DFT results

When LaAcIn (space group P63/mmc) is calculated with DFT-r2SCAN, the calculated band gap is 0.0 eV.

We ran PBEsol, for the best-conducting or the mean polarisation on SrMg2Al2 (space group I4/mmm, tetragonal) (wavelength: 300, thickness: 10) and found that its ħω_p of the lowest plasmon (most conductive polarisation or polarisation average) is 10.92 eV.

We ran r²SCAN, of the electrons alone, at long wavelengths on Mo2O6·H2O (space group R3, rhombohedral) and found that its birefringence δ is 0.286 and its optical index n is 2.037.

When (CO2)(Cl2O) (space group Amm2) is calculated with optB86b-vdW, the net magnetic moment μ is 0.0 μB per atom.

When KH2ClF6 (space group P-1, triclinic) is calculated with DFT-HSE06, the mean atomic volume is 15 Å³ per atom.

We ran DFT-r2SCAN on MgZnTe2 (space group F-43m, cubic) and found that its hole effective mass in the heaviest direction is 0.716 m_e and its splitting between the top two valence bands at the VBM is 0.00 eV.

We ran DFT-r2SCAN on NaDyTi2O6 (space group Pmc21, orthorhombic) and found that its formation energy from the elements is -3.4 eV atom⁻¹.

We ran DFT-r2SCAN on LaAu5 (space group F-43m, cubic) and found that its net magnetic moment μ is 0.0 μB per atom.